Computed values

monoclinic ZrO2, complex formed by a germanium-on-zirconium substitution and an yttrium-on-zirconium substitution, lowest-energy configuration for each charge state | r2SCAN (remark: the pair may not be bound; not checked against measurements) | relaxation volume (charge -3, Fermi level at the valence band top) 19.1 Å³ | relaxation volume (charge -3, Fermi level at the conduction band bottom) 18.7 Å³ | slope of the formation energy with tensile biaxial strain in the (001) plane (charge -3, Fermi level at the valence band top) -316 meV/% | slope of the formation energy with tensile strain under uniaxial stress along [100] (charge -3, Fermi level at the valence band top) -209 meV/%
melt-quenched amorphous InGaZnO4 (quench rate 270 K/ps), interstitial H (charge 0; as H on metal; nearest metals Zn at 1.8 Å, Ga at 2.0 Å, Zn at 2.7 Å, In at 3.1 Å and Ga at 3.1 Å) | HSE06 (remark: not checked against measurements; a learned potential made the glass; the structure isn't a minimum in HSE06) | energy relative to the mean of the two neighbouring charge states (positive if this form is never stable, counting only the hydride at -1) 2.22 eV
α-Al2O3 (R-3c), interstitial Ni, net spin 1 μB at charge +3 and 2 μB at charge +2 | r2SCAN (remark: such barriers missed their lab check, and real ones can be far lower) | classical capture barrier from the configuration-coordinate curves (hole capture at charge +2) 0.22 eV
InP (No. 216), V_P at an undissociated perfect screw dislocation, Burgers vector 1/2⟨110⟩, line along ⟨110⟩, core structure: glide set, reconstructed with a double period, one defect per 16.7 Å of line | r2SCAN (remark: this method missed its lab check in Si; may include the metastable core's own relaxation) | binding energy to the dislocation (positive if they attract, charge +1) 1.57 eV | binding energy to the dislocation (positive if they attract, charge 0) 1.70 eV | binding energy to the dislocation (positive if they attract, charge -1) 1.82 eV
Si(111), with one F on each top Si atom, C atom (bonded to H, N and C; one of 2 alike) of intact adsorbed pyridine, coverage 0.87 per nm² | HSE06 ΔSCF on r2SCAN+rVV10 geometries (remark: an idealized termination; less sure, as electrons probably drifted into a level that the hole pulls down) | core-level C 1s binding energy (from the vacuum level of the adsorbate-free surface, calibrated to one measured line) 292.64 eV
amorphous In-Ga oxide (In:Ga = 1:5), O atom (bonded to 3 Ga; 3.72 Å from the defect) at interstitial H (charge -1; as H on metal; nearest metals Ga at 1.6 Å, Ga at 1.7 Å, Ga at 2.7 Å, Ga at 3.1 Å and Ga at 3.1 Å) | HSE06 on r2SCAN geometries (remark: such values missed their lab check; a learned potential made the glass; usually not the lowest form at this charge) | quadrupole coupling C_Q of ¹⁷O 6.31 MHz
SiH3Cl* dissociation into SiH2Cl* and H* on Si-terminated Mo3Si(110) with 8.9 preadsorbed Cl atoms per nm², periodic surface cell of 1.35 square nanometres | r2SCAN+rVV10//rev-vdW-DF2 (remark: the same calculation in rev-vdW-DF2 missed its lab check on clean surfaces' barriers; the saddle has no imaginary mode on a rigid slab; the layer rearranges into a higher form than its reference, and a lower one may exist; DFT didn't follow the whole path; it binds differently on the clean surface) | energy of the transition state less that on the clean surface, both relative to the gas 2.38 eV
the reaction CH3OH* → CH2OH* + H* on Ru(0001) precovered with 1.3 hfac per nm², 1.59 nm² cell, hfac: hexafluoroacetylacetonate | rev-vdW-DF2 (remark: this method missed its lab check on clean surfaces' barriers; the clean surface's cell may differ in width) | energy of the transition state less that on the clean surface, both relative to the gas -0.34 eV
•Ga≡N3 defect near the SiO2/GaN(1-100) interface, 0.7 Å into the GaN from interface 2, total charge 0, reaction: Ga• + H2O → Ga-OH + H | r2SCAN+rVV10 (remark: one path at one site in one model; a doubtful saddle; no saddle lies above both ends; not checked against measurements) | energy of the transition state relative to the neutral dangling bond alone and H2O in the gas 1.01 eV
gaseous Ru(allyl), name: (allyl)ruthenium | binary-encounter-Bethe (BEB) theory on G0W0 levels//ωB97X-D3(BJ) (remark: not checked against measurements) | total electron-impact ionization cross section at 50 eV 17.3 Å² | total electron-impact ionization cross section at 70 eV 17.7 Å² | total electron-impact ionization cross section at 100 eV 16.9 Å² | total electron-impact ionization cross section at 200 eV 13.2 Å² | total electron-impact ionization cross section at 500 eV 7.70 Å² | total electron-impact ionization cross section at 1000 eV 4.65 Å²
Te-site-doped ZnTe (F-43m) with 2.8×10²⁰ P atoms per cm³ (1.56% of that sublattice), neutral dopants in a periodic supercell, lattice constants fixed at the undoped r2SCAN+rVV10 values, without SOC | r2SCAN (remark: not checked against measurements) | number of free holes per dopant 1
amorphous In-Zn oxide (In:Zn = 1:2), Zn atom (bonded to 3 O; to 4 O without the defect; 1.71 Å from the defect) at an O vacancy (charge 0; the missing O was bonded to 2 In and 2 Zn; nearest metals Zn at 1.7 Å, In at 2.1 Å, In at 2.1 Å, Zn at 2.7 Å and Zn at 3.3 Å) | LAK on r2SCAN geometries (remark: such values missed their lab check; a learned potential made the glass; it may ionize in a larger cell) | quadrupole coupling C_Q of ⁶⁷Zn 19.1 MHz
zinc-blende GaAs, palladium-on-gallium substitution, charge -1, spin 1, about C3v symmetry, nucleus: Ga with 4 As at 2.42 to 2.46 Å, 4.09 Å from the atom with the most spin, mean of 3 alike | HSE06 (remark: the ground state is unsure; sensitive to the k-mesh; rough, as it's sensitive to the k-mesh; the isotropic part lacks core polarization) | principal ⁶⁹Ga hyperfine value (smallest in size) -14.5 MHz | principal ⁶⁹Ga hyperfine value (middle in size) -14.6 MHz | principal ⁶⁹Ga hyperfine value (largest in size) -15.2 MHz
[Mn(C2O4)(H2O)4]⁺ in aqueous solution, octahedral, quintet, ligand bound by 2 carboxyl O; ligand, in any protonation state: oxalate | ωB97M-V/SMD//B3LYP-D4 with no outer waters | intrinsic atomic orbital charge on Mn 1.71 e | intrinsic atomic orbital charge on the oxalate ligand -1.27 e | mean intrinsic atomic orbital charge per water ligand 0.14 e | intrinsic atomic orbital charge on the most positive H 0.457 e | spin population on Mn 3.90
a-InGaZnO (In:Ga:Zn = 1:1:4), O atom (bonded to 3 Zn; to 1 In and 3 Zn without the defect; 2.67 Å from the defect) at interstitial H (charge -1; as a hydroxyl; nearest metals Zn at 2.5 Å, Zn at 2.5 Å, In at 2.7 Å, Zn at 2.7 Å and Zn at 2.8 Å) | HSE06 on r2SCAN geometries (remark: such values missed their lab check; a learned potential made the glass; metals trap two of the electrons, and in HSE06 such forms are almost never as stable as charge +1; includes a lasting rearrangement of the glass) | quadrupole coupling C_Q of ¹⁷O 3.30 MHz
α-cristobalite SiO2(101) with 4.9 single silanols per nm², band of the symmetric Si-C stretch of CH3 bonded to Si (mixed with the motion of the slab's own bonds; symmetric Si-O stretch of O bonded to two Si; one mode per cell) at the reacting site after the step O-H* + SiMe3(OEt) → O-SiMe2(OEt)* + CH4, 1.6 nm² cell | PBEsol (remark: the product may have lower forms) | mean length of the stretching bonds 1.852 Å